First-principles data

1. PtBi4 [I41/a]: r2SCAN+rVV10 mean Bader charge (Pt) -0.96 e, mean Bader charge (Bi) 0.24 e
2. Co2ScGeC [Cmcm, no. 63]: r2SCAN quadrupole coupling size (Co) 45.6 MHz, highest NQR line (Co) 9.76 MHz, field gradient Vzz (Ge) 7.04 ×10²¹ V/m², field gradient's asymmetry (Ge) 0.28, quadrupole coupling size (Ge) 33.4 MHz, highest NQR line (Ge) 5.52 MHz
3. CoZnF6 [R-3, no. 148]: r2SCAN+U mean spins with what they induce (Co) 1 μB
4. Sc3MgN [Pm]: r2SCAN volume 19.1 Å³/atom
5. FrH5I2O6F4 [P2_1/c, no. 14]: r2SCAN mean Bader basin volume (Fr) 39.8 Å³, mean Bader basin volume (H) 1.5 Å³, mean Bader basin volume (I) 15.5 Å³, mean Bader basin volume (O) 17.9 Å³, mean Bader basin volume (F) 16.8 Å³
6. AuRbCsSb [P2_1/m, no. 11]: r2SCAN+rVV10 electrons per atom (filled shells, Sb 5s) 1.7, band centre from the valence band top (filled shells, Sb 5s) -8.48 eV, electrons per atom (filled shells, Sb 5p) 4.4, band centre from the valence band top (filled shells, Sb 5p) -1.42 eV
7. W2TeS3 [P-6m2]: r2SCAN+rVV10 field gradient Vzz (Te) -12.9 ×10²¹ V/m², field gradient's asymmetry (Te) 0.00
8. Mg2BaRb3F9 [P-3m1, no. 164]: r2SCAN shifted to the HSE06 gap refractive index at 589 nm (across c) 1.45, refractive index at 589 nm (along c) 1.46